The (100) surface of Ga2AlAs3 [C2] (6.0 Å film) was studied in DFT-r2SCAN, where its surface energy per unit area equals 0.8 J/m^2.

Within DFT-r2SCAN, CrB4 [Pnnm] is found to have a formation enthalpy of -0.3 eV/atom.

Within DFT-r2SCAN, a (101̄0)-oriented TaAl surface [P6₃/mmc] (12.6 Å film) is found to have a calculated band gap Eg of 0.0 eV. Experimentally, bulk TaAl (phase not stated) has a band gap of 0 eV (metallic, no gap).

Within PET-OMat-S (machine-learned potential), Ti₄Co₅Cu [P4/mmm] is found to have an isotropic shear modulus μ (Hill approximation) of 62.37 GPa, a polycrystalline Young's modulus (Hill) of 165.2 GPa, a C11 of 220.5 GPa, a C12 of 147.2 GPa, a C13 of 114.3 GPa and a C33 of 219.6 GPa.

Within PBEsol+DMFT, an In atom occupying a Zn lattice site in Cs₂MnZnF₆ [Fm3̄m] (1 in 4) is found to have a largest persistent d-electron local moment in the paramagnet of 4.925 μ_B and a highest instantaneous on-site magnetic moment of the d electrons of 4.932 μ_B.

Within MS-PBEl, a (110)-oriented TaWMo surface [I4mm] (13.5 Å film) (remark: doubtful: it includes the strain energy of another functional's geometry) is found to have a surface energy per unit area of 3.1 J/m^2.

Pt₄Ag₂Se₇S [C2] (far pair) was studied in PET-OMAD-S (machine-learned potential), where its E_int of the pair (< 0 for attraction) equals 0.025 eV.

Ta2CrRu3 [R-3m] was studied in mBEEF (remark: doubtful: it includes the strain energy of another functional's geometry), where its formation enthalpy equals -0.1 eV/atom.

A Pd atom occupying an Au lattice site in CoAuSn₆ [R3̄] (1 in 4) was studied in PET-OMat-S (machine-learned potential), where its energy of substitution equals -0.3 eV.

Within DFT-r2SCAN, the (100) surface of AuSn5P4 [I4/mmm] (5.9 Å film) (remark: doubtful: the cells may differ in a second way, such as a distortion that only some of them made, so their differences needn't come from the stated change) is found to have an E_vac − EF of 4.7 eV.

Within HSE12s, a Cd atom occupying a vanadium lattice site in BaV₂P₄O₁₄ [P1̄] (1 in 4) (remark: doubtful) is found to have a calculated largest spacing between adjacent energy levels near the Fermi level of 1.913 eV.

Within BEEF-vdW, a neutral Sr vacancy (12-fold site) in Sr₆RhGa₂ [P31m] (27-atom cell) is found to have a DOS near EF (about ±0.4 eV) of 0.732 states/eV per atom.

Within PET-OMat-S (machine-learned potential), a neutral Co vacancy in CrCoAl5 [P4/mmm] (28-atom cell, from the pure elements) is found to have a defect formation energy of 1.7 eV.

Within DFT-r2SCAN, Hf₃ZrFe₄Cu₂ [P1] is found to have a DOS near EF (about ±0.4 eV) of 0.961 states/eV per atom and a mixing enthalpy with respect to C2/c Zr₂Fe₂Cu and C2/c Hf₂Fe₂Cu of 0.620 meV per atom.

The (10-11) surface of BaZn2Bi2 [P-3m1] (7.2 Å film) was studied in r2SCAN+SOC, where its conduction band minimum below the vacuum level equals 3.3 eV.

The (110) facet of CdPo (cadmium polonide) [F4̄3m] (14.2 Å film) was studied in r2SCAN+D3(BJ), where its ionization energy equals 5.1 eV.